Computed values

We ran r2SCAN on Al<sub>3</sub>CuP<sub>2</sub>S<sub>2</sub> in Pmn2<sub>1</sub>, No. 31 and found that its magnetic moment is 0.00 μB/atom.

When Heusler InPd<sub>2</sub>Lu in Fm-3m, No. 225 is calculated with r2SCAN, the phonon-limited resistivity at 300 K along the most conductive direction (r2SCAN) is 15.15 μΩ cm, the r2SCAN electrical resistivity anisotropy ratio (max/min) is 1, the phonon-limited resistivity at 77 K from the Ziman formula (r2SCAN) is 3.34 μΩ cm, the temperature coefficient of resistivity (TCR) due to electron-phonon scattering at 300 K, calculated with r2SCAN is 0.34 % per K, the Drude relaxation time at 300 K is 8.1 fs and the ħω_p (r²SCAN) is 6.30 eV.